Simulation summary

bare bixbyite Y2O3(111), C atom (in C5H7O2; bonded to O and 2 C; one of 2 alike) of reacted acetylacetone (enol) (split into C5H7O2 (on Y) and H (on O)), coverage 0.52 per nm² by r²SCAN on r²SCAN+rVV10 geometries (remark: other products may be lower; less sure, as electrons probably drifted into a level that the hole pulls down) => Bader charge of C (with the core hole, counting its charge) -0.43 e, adsorbate's gain of Bader electrons with the core hole (which overstates the charge transfer) 0.28
monoclinic HfO2(010) with platinum(111) top and bottom electrodes, added C atom (bonded to 3 Pt at 1.98 to 2.06 Å and 2 Hf at 2.38 to 2.66 Å; 1.3 Å outside the electrode's outer plane) at C on O's site (1.3 Å outside the electrode's outer plane) in a stack by r2SCAN (remark: one small model of the interface; atoms move off their sites) => Bader charge of C (ground state) -0.72 e